Computed values

[r2SCAN] interstitial O in loosely packed, low-density amorphous InGaZnO4 (5.24 g/cm³), at a site where it rests at charge 0 as a peroxide ion, with O bonded to Ga at 1.93 Å, Zn at 2.25 Å, In at 2.48 Å, and O bonded to Zn at 2.11 Å, In at 2.15 Å, Zn at 2.38 Å, Fermi level at the conduction band minimum, against ½O2 (remark: a learned potential made the glass; not checked against measurements, and a related check on crystals missed; a single hole may be bound too weakly; one site in one model; a lower form of another sort isn't counted): ΔE_f (charge -1) = -0.28 eV
[HSE06] interstitial Cl in amorphous In-Ga-Zn-O with an In:Ga:Zn atomic ratio of 1:1:2, at a site where it rests at charge -1 as a chloride ion, with Cl bonded to Zn at 2.37 Å, In at 2.68 Å, Fermi level at the conduction band minimum, against ½Cl2 (remark: a learned potential made the glass; not checked against measurements; one site in one model): ΔE_f (charge -1) = -1.51 eV
[r²SCAN+rVV10//rev-vdW-DF2] RuCl(CO) adsorbed on the (100) facet of RuAl with Al as the terminating layer (remark: the same calculation in rev-vdW-DF2 missed its lab check): E_form (ref. Ru(s), CH4(g), H2O(g), HCl(g), H2(g)) = 0.53 eV
[optB88-vdW//rev-vdW-DF2] CN* on N/Ti-terminated TiN(100) (remark: the same calculation in rev-vdW-DF2 missed its lab check): ΔE_f (vs. CH4(g), NH3(g), H2(g)) = 2.10 eV
[rev-vdW-DF2] N adatom on Ru(0001) already carrying 11.8 O atoms/nm², 1.02 nm² cell (remark: this method missed its lab check on clean surfaces): ΔE_f [NH3(g)/H2(g) reference] = 1.09 eV, shift in adsorption energy vs. the clean surface (positive if weaker) = 1.46 eV
[rev-vdW-DF2] adsorbed NH2 on Mo(110) with preadsorbed CH2CHCH2 at 1.8 per nm², 1.12 nm² cell (remark: this method missed its lab check on clean surfaces): ΔE_f [NH3(g)/H2(g) reference] = -1.21 eV, shift in adsorption energy vs. the clean surface (positive if weaker) = 0.03 eV
[r2SCAN] substitutional fluorine impurity (F_O) in amorphous In-Ga-Zn-O of composition In:Ga:Zn = 2:3:1, at an O site originally bonded to Ga at 1.84 Å, Ga at 1.85 Å, In at 2.16 Å, Fermi level at the conduction band minimum, against ½F2 and ½O2 (remark: a learned potential made the glass; not checked against measurements; one site in one model; the ion has left its site, so it's more like an interstitial near a neutral vacancy): ΔE_f (charge -1) = 1.19 eV
[HISS] V_O near the a-HfO2/a-InGaZn4O7 interface, 2.0 Å into the amorphous InGaZn4O7 from interface 2, at a site bonded to 1 Ga + 1 In + 2 Zn, Fermi level at the VBM of amorphous InGaZn4O7, against O2 molecules (remark: one site in one model; includes a wider rearrangement of the stack; not converged with the cell's size; not checked against measurements): ΔE_f, charge state +1 = 1.71 eV